DFT results

formula & case & method & remark & result \\
\hline
dried amorphous SiO2, with strained, exposed Si and 1.4 free OH per nm² & reaction Ru(EtCp)2 → RuC14H17* + H* (Ru(EtCp)2 = bis(ethylcyclopentadienyl)ruthenium) at a full inhibitor layer of aniline (bound by aniline → C6H6N* + H*; 1.4 per nm²), less one molecule per cell,, 1.45 nm² cell & ωB97M-V//r2SCAN+rVV10 & not checked against measurements; an unconfirmed saddle; one patch of a glass that a learned potential made; the slab has a lower form & transition-state energy (relative to the separated reactants) -0.30 eV \\
pristine TiN(100) & tricarbonyl(cycloheptatriene)molybdenum adsorbed on a full inhibitor layer of acetylacetone (enol) (bound by Hacac → C5H7O2* + ½ H2; 3.4 per nm²), simulation cell cross-section 1.78 nm² & transition-state theory on r2SCAN+rVV10 & not checked against measurements; its electronic state is in doubt; with estimated vibrations & Arrhenius activation energy of molecular desorption (250 °C) 0.51 eV; log10 of the prefactor of molecular desorption in s⁻¹ (250 °C) 17.9; log10 of the rate constant of molecular desorption in s⁻¹ (150 °C) 11.8; log10 of the rate constant of molecular desorption in s⁻¹ (250 °C) 13.0 \\
bare W(110) & reaction C2H5S* → C2H5* + S* at a full inhibitor layer of ethanethiol (bound by EtSH → C2H5S* + ½ H2; 6.1 per nm²), 1.48 nm² cell & transition-state theory on r2SCAN+rVV10 & this method missed its lab check on layers' densities and losses; other bonds change too; the loss may only thin the layer; the product can fall back, so it assumes a further step that takes 1 s; the products may lie far above their lowest places; with estimated vibrations & log10 of the net rate per site in s⁻¹, ignoring competing reactions (150 °C) 5.4 \\
bare (0001) face of ruthenium & reaction [C6H4FN]H* + Ru(EtCp)2 → [C6H4FN]Ru(EtCp)* + EtCpH (Ru(EtCp)2 = bis(ethylcyclopentadienyl)ruthenium) at a full inhibitor layer of FC6H4NH2 (bound by FC6H4NH2 → C6H5NF* + ½ H2; 2.5 per nm²), less one molecule per cell,, 1.57 nm² slab cell, gas phase at 10 Pa & transition-state theory on rev-vdW-DF2//r2SCAN+rVV10 & not checked against measurements; with estimated vibrations & log10 of the net rate per site in s⁻¹, ignoring competing reactions (150 °C) -20.7; log10 of the net rate per site in s⁻¹, ignoring competing reactions (250 °C) -17.1; log10 of the net rate per site in s⁻¹, ignoring competing reactions (350 °C) -14.5 \\